DFT results

With PBE0-D4//rev-vdW-DF2, we obtain for solid Ga(C5H10NOS)3 (C5H10NOS has SMILES CCN(CC)C(=O)[S-]) (hypothetical molecular crystal built by substitution into the In analogue's structure, P-1, 2 f.u. per primitive cell) (remark: the same calculation in rev-vdW-DF2 missed its lab check on differences between like compounds) a ΔE_sub (static, no vibrations) of 158.0 kJ mol⁻¹, a ΔH_subl at 298 K (est., static energy less 2RT) of 153.0 kJ mol⁻¹ and a van der Waals (D4) contribution to the static-lattice sublimation energy of 169.4 kJ mol⁻¹.

Calculations on H2O2 on an otherwise clean Rh(111) surface (adsorbed without dissociation, 1.01/nm²) with RPBE (remark: at best metastable, as a reacted form is lower in r2SCAN+rVV10) yield a shortest adsorbate–surface O–Rh distance of 2.36 Å.

With transition-state theory on rev-vdW-DF2//r2SCAN+rVV10, we obtain for the reaction CH3* + H* → CH4(g) (recombinative desorption) at two bonded surface atoms (Ga-CH3 and As-H) on otherwise clean In0.5Ga0.5As(110) (1.46 nm² cell) (remark: r2SCAN+rVV10 missed its lab check on barriers; a higher saddle may lie on the way; one random arrangement of the alloy) a base-10 logarithm of the barrier-crossing rate constant in s⁻¹ at 400 °C of 2.8, a base-10 logarithm of the barrier-crossing rate constant in s⁻¹ at 550 °C of 4.7 and a base-10 logarithm of the barrier-crossing rate constant in s⁻¹ at 700 °C of 6.0.

With DFT-PBEsol, we obtain for Hf0.5Zr0.5O2 with the monoclinic P21/c structure, Sc acceptors on 6.25% of the cation sublattice, O-site vacancies (1.56%) providing charge compensation (film constrained in plane to the (111) net of the polar phase, biaxially strained by +3%, own lowest-energy orientation, alloy modeled by one Hf15Zr15Sc2O63 SQS) (remark: not checked against measurements) a pseudocubic lattice parameter, shortest axis of 4.972 Å, a second-longest pseudocubic lattice parameter of 5.140 Å and a long-axis lattice parameter of the pseudocubic cell of 5.328 Å.

Calculations on a F_O-N_O pair in α-Al2O3 (charge 0, C1 symmetry, local vibrational mode: the only one) with DFT-r2SCAN (remark: its lab check passed, but had no case like this) yield a harmonic wavenumber shift Δν for ¹⁵N-for-¹⁴N substitution at the defect's nitrogen atom of -22.4 cm⁻¹.

Calculations on Mn impurity at the hcp Ru (10-12)[1-210] symmetric tilt GB (taking the place of ruthenium atoms, 5.84 solute atoms per square nanometre) with r2SCAN + Landauer transport (remark: this method missed its lab check on pure metals' clean boundaries; the functionals differ widely on the added resistance; what a magnetic solute adds depends strongly on the functional; the functionals differ on the solute's moment; may not be converged) yield a change in specific resistance relative to the clean grain boundary of 0.015 fΩ m², a specific resistance (resistance × area) of 0.559 fΩ m², a mean reflection coefficient for electrons of 49.4 % and a Landauer conductance divided by cross-sectional area of 0.8824 ×10¹⁵ S/m².

Calculations on a short-circuited TaN(111)/ZnO(0001)/TaN(111) capacitor with a wurtzite film and N-terminated electrodes (8 cation layers, mismatch taken up by straining the rock-salt TaN, abrupt interfaces, no domain walls) with PBEsol on r2SCAN+rVV10 geometries (remark: the same calculation in r2SCAN+rVV10 missed its lab check; an electrode reconstructed; sensitive to the k-mesh; carriers spilled into the film in r2SCAN+rVV10, so barriers and fields reflect a pinned band edge, not the interface; includes any change in the interface's bonding) yield a switching-induced shift of the electron injection barrier (P away from minus toward the electrode) of -0.58 eV.

With PBEsol ΔSCF on r2SCAN+rVV10 geometries, we obtain for a Hf atom (in HfI3; bonded to 3 I, and to 3 N of the surface) of reacted HfI4 (split into HfI3 (on N) and I (on Si)) on a-Si3N4 with 4.3 NH2/nm² and 4.3 NH/nm² (adsorbed at an areal density of 0.86/nm²) (remark: its lab check passed, but had no case like this; one small patch, and a learned potential made the glass; the surface is metastable, as it has a lower form; its calibration, in a metal, may not carry over; other products may be lower; less sure for a transition metal in a compound) a Hf 4f7/2 core ionization energy (relative to the vacuum level of the surface with no adsorbate, calibrated using one experimental peak) of 19.96 eV.

Calculations on silver subfluoride (Ag2F) [P-3m1, trigonal] (structure optimized with r2SCAN) with DFT-HSE06 yield a ρ₀λ product along a (constant mean free path approximation) of 16.9 ×10⁻¹⁶ Ω m², a (ρ₀λ)_c, constant mean free path of 123 ×10⁻¹⁶ Ω m² and a ρ·λ (constant-MFP model, with ρ taken as 3/Tr σ) of 23.7 ×10⁻¹⁶ Ω m².

With r2SCAN+rVV10//rev-vdW-DF2, we obtain for AlH(N(CH3)2)2 on the Al/Ni-terminated NiAl(110) surface (remark: the same calculation in rev-vdW-DF2 missed its lab check) an E_ads (negative if bound) of -3.06 eV and a formation energy (reference phases: Al(s), CH4(g), NH3(g), H2(g)) of 1.16 eV.

With DFT-r2SCAN, we obtain for orthorhombic Bi2Hf [Pnnm, orthorhombic] (after r2SCAN structural relaxation, unit cell with c < a < b) (remark: without dispersion, so weakly bound layers or chains may lie too far apart) a G/A (ballistic) across (111) of 0.109 ×10¹⁵ S/m².

With r2SCAN+rVV10, we obtain for a gain peak (mostly the O-H stretch of hydrogen-bonded OH bonded to Si) in the infrared difference spectrum (after less before, reacting groups only, field normal to the surface, 20 cm-1 line width) of the step O-H* + SiH3(NiPr2) → O-SiH3* + HNiPr2 on amorphous SiO2 with 4.1 OH per nm² (1.5 nm² cell) (remark: such values missed their lab check in r2SCAN+rVV10; one small patch, and a learned potential made the glass; the product may have lower forms) a harmonic frequency of 3599 cm⁻¹.

Calculations on a H_i-H_i pair in 4H-SiC (most stable geometry for each charge state) with DD-r2SCAN (remark: the pair may not be bound; not checked against measurements) yield a relaxation volume ΔV_rel of the -2 charge state, Fermi energy at the valence band edge of 5.6 Å3, a relaxation volume in charge state -2 with the Fermi level at the conduction band minimum of 4.7 Å3, a ∂E^f/∂ε_biax, (001) plane, tensile ε > 0, q = -2, E_F = VBM of -54 meV/%, a rate of change of the formation energy with uniaxial-stress tensile strain along [100], q = -2, Fermi energy at the valence band edge, lowest value over orientations of -27 meV/% and a maximum strain derivative of the defect formation energy over orientations, uniaxial tension along [100], charge state -2, Fermi level at the VBM of -17 meV/%.

Calculations on HBr* → Br* + H* on Si-terminated tetragonal WSi2(112) with optB88-vdW//rev-vdW-DF2 (remark: the same calculation in rev-vdW-DF2 missed its lab check) yield an activation barrier relative to the adsorbed reactant of 0.01 eV and an apparent activation energy relative to the gas-phase reactant of -0.33 eV.

With transition-state theory on ωB97M-V//r2SCAN+rVV10, we obtain for tricarbonyl(trimethylenemethane)ruthenium adsorbed on a full inhibitor layer of acetylacetone (enol) (bound by Hacac + OH* → C5H7O2* + H2O; 3.3 per nm²), less one molecule per cell, on amorphous HfO2 surface bearing 6.7 OH groups per nm² (at a gas pressure of 10 Pa, in a 1.19 nm² simulation cell) (remark: not checked against measurements; one patch of a glass that a learned potential made; with estimated vibrations) a log10(θ) at adsorption-desorption equilibrium for the intact molecule, 250 °C, reactions ignored of -8.9.

Calculations on the gas-phase electron-impact dissociative ionization MoO2Cl + e⁻ → O⁺ + MoOCl + 2e⁻ with ωB97M-V//ωB97X-D3(BJ) (remark: not checked against measurements) yield a thermochemical threshold E_th(0 K) of 19.83 eV.

Calculations on gaseous ZrCl4(NH3)⁻ (doublet, anion of: amminetetrachlorozirconium) with ωB97X-D3(BJ) yield a q_Hirshfeld(Zr) of 0.31 e, a minimum Hirshfeld charge on a single Cl atom of -0.38 e, a highest Hirshfeld charge on any Cl atom of -0.37 e, a Hirshfeld ligand charge q(NH₃) of 0.14 e, a Hirshfeld atomic spin population of zirconium of 0.81 and a minimum Hirshfeld spin population on any Cl atom of 0.04.

With DFT-HSE06, we obtain for a Ga_Zn-V_O pair in monoclinic ZnGaInO4 [P2/m, monoclinic] (cation-ordered structure, O site coordinated by 2 Ga + 2 Zn, average distance 1.99 Å, total magnetic moment 1 μB for q = +2 and 0 μB for q = +1, metastable configuration for q = +2) (remark: one charge is never the lowest (negative U); the pair isn't bound at some charges; such values missed their lab check) a relaxation energy in charge state +2, from the equilibrium geometry of charge state +1 of 1.28 eV, a HR factor, q = +2, starting at the q = +1 geometry of 59, an effective phonon energy ħΩ in charge state +2, along the +2/+1 configuration coordinate of 18 meV, a relaxation energy in charge state +1, from the equilibrium geometry of charge state +2 of 1.12 eV, a HR factor, q = +1, starting at the q = +2 geometry of 45 and an effective phonon energy ħΩ in charge state +1, along the +2/+1 configuration coordinate of 21 meV.

With LAK on r2SCAN geometries, we obtain for an O atom (bonded to 2 In and 1 Zn; to 3 In and 1 Zn without the defect; 3.63 Å from the defect) at an O vacancy holding one H (charge -1; as H on metal; the missing O was bonded to 2 In and 1 Zn; nearest metals In at 1.6 Å, In at 1.8 Å, Zn at 2.3 Å, In at 3.2 Å and In at 3.3 Å) in amorphous InZnO_x (In/Zn = 1/1) (remark: such values missed their lab check; a learned potential made the glass; the structure isn't a minimum in HSE06; it may ionize in a larger cell; metals trap two of the electrons, and in HSE06 such forms are almost never as stable as charge +1; the sign means little, as η is near 1) a ¹⁷O C_Q of -3.12 MHz.

With DFT-PBEsol, we obtain for P substituting for Si at the coincidence interface of Si-terminated CoSi2(111) with Ti(0001) (one solute atom per 0.86 nm², matched at 7:12 surface cells, rotated by 10.9°, Ti strained by -2.2% and -2.2%) (remark: not checked against measurements; an idealized interface, with no sites tried inside the Ti; the partner has distorted; the interface was relaxed in a higher electronic state) a segregation energy at the most stable site, relative to a substitutional site in bulk CoSi2 (negative = favorable segregation) of -0.70 eV.

Calculations on gaseous WH3Cp with ωB97M-V//ωB97X-D3(BJ) (remark: a ground state's spin is unsure; strong spin-orbit coupling is left out) yield a singlet energy relative to the triplet of 0.4 kJ mol⁻¹.

Calculations on an isolated pair of neutral H and Li atoms (lowest electronic state found) with scalar-relativistic r2SCAN yield a highest occupied one-electron energy level at an internuclear separation of 1.2 Å of -4.66 eV.

Calculations on the reaction Hf(TMEDA)* + 4 F* → Hf vacancy + HfF4(TMEDA)(g) (TMEDA = tetramethylethylenediamine) at a top Hf atom (originally bonded to 6 F) on amorphous form of HfF4 (lateral cell area of 1.39 nm²) with rev-vdW-DF2//r2SCAN+rVV10 (remark: not checked against measurements; one site of one small amorphous model) yield a desorption energy of the volatile etch product of 2.33 eV.

Calculations on gaseous Mo(iPrCp) (name: (isopropylcyclopentadienyl)molybdenum) with ωB97X-D3(BJ) yield a vibrational zero-point energy of 4.572 eV.